DFT results

Task: estimate the r2SCAN ΔSCF on r2SCAN+rVV10 geometries result for a C atom (in C6H17N2OZr; bonded to 3 H and N; one of 2 alike) of the adsorbed product of the step O-Zr(NEtMe)3* + H2O → O-Zr(NEtMe)2(OH)* + HNEtMe (earlier: Zr(NEtMe)4 binds at O-H and loses NEtMe as HNEtMe) on (0001)-oriented hexagonal La₂O₃ with a hydroxylated surface carrying 10.0 OH sites per nm² (adsorbed at an areal density of 0.83/nm²) (remark: not checked against measurements; one of several forms of this termination; the surface is metastable, as it has a lower form; the product may have lower forms).
Answer: initial-state part of the C 1s shift (relative to C bonded to 3 H and N in gaseous Zr(NEtMe)4, a mean over 4 such atoms) -0.92 eV

Task: estimate the PBEsol ΔSCF on HSE06 geometries result for a C atom (bonded to 1 H at 1.10 Å and 3 Si at 1.85 to 1.86 Å; bonded to the added H; 0.7 Å into the 4H-SiC from the interface) at a Si vacancy with added 2 H (charge -1; spin moment 1 μB; 2.1 Å into the 4H-SiC from the interface) in a stack of heterostructure of SiO₂ on 4H-SiC with (112̄0) substrate orientation (remark: atoms' shifts narrowly missed their lab check; one small model of the interface).
Answer: initial-state part of the C 1s shift (relative to the same atom without the defect) -0.84 eV and final-state (screening) part of the C 1s shift (relative to the same atom without the defect) 0.22 eV

Q: What does r2SCAN ΔSCF on r2SCAN+rVV10 geometries give for a C atom (in C8H12Pt; bonded to 3 C) of reacted Pt(MeCp)Me3 (split into C9H15Pt (on N and Si) and H (on N)) on clean (0001) surface of β-Si₃N₄ (adsorbed at an areal density of 0.67/nm²) (remark: not checked against measurements; the surface is metastable, as it has a lower form; other products may be lower)?
A: The initial-state part of the C 1s shift (relative to C bonded to 3 C and Pt in gaseous Pt(MeCp)Me3) is 1.27 eV.

Task: estimate the r2SCAN ΔSCF on r2SCAN+rVV10 geometries result for a C atom (bonded to H, 2 C and Hf; one of 10 alike) of intact adsorbed HfCp2Cl2 on bare TiN (100) substrate (adsorbed at an areal density of 0.86/nm²) (remark: not checked against measurements).
Answer: initial-state part of the C 1s shift (relative to C bonded to H, 2 C and Hf in gaseous HfCp2Cl2, after adding the adsorbate-free surface's work function) -0.05 eV